Calculated properties

Compound  Space group  Case  Method  Remark  Result
Ni25Si9  P-3, #147  (01-11) slab, spin-unpolarized  r2SCAN  -  E_surf 2.3 J/m2
GeSi4C5  P2_1, #4  -  r2SCAN  -  E_form -0.2 eV/atom
CuBeGePN4  I-4, #82  -  r2SCAN  -  electronic contribution to the dielectric constant from r2SCAN 5.74
K2Sr2Te3  R-3m, #166  -  vdW-DF-cx  -  theoretical density 3.92 g/cm³; energy relative to competing phases 83 meV atom⁻¹
LaGeSe3  P2_1/c, #14  -  r²SCAN+rVV10  -  atomic volume 25 Å³/atom
Na8Al6HSi6O26Br  P1  (110) surface  r2SCAN  -  E_surf 1.2 J/m2
Sr3NTe  Pm-3m, #221  -  PBEsol  -  K0 42 GPa
Ba4GeSe2  I-42d, #122  spin-unpolarized  r2SCAN  -  atomic volume 36 Å³/atom
K2MgAu9  Pmm2, #25  -  PBEsol  -  net magnetic moment μ 0.0 μ_B/atom
GdIn12Al3F24  Fmmm  -  r2SCAN  the magnetic order is undecided  net magnetic moment μ 0.2 μ_B/atom
Ba5La3Sb6  P2_1, #4  -  r²SCAN+rVV10, for its lowest face  -  surface formation energy per unit area 0.70 J/m2; workfunction ϕ 2.27 eV
AlTh2GeTe2  Immm, #71  -  r2SCAN  -  atomic volume 28 Å³/atom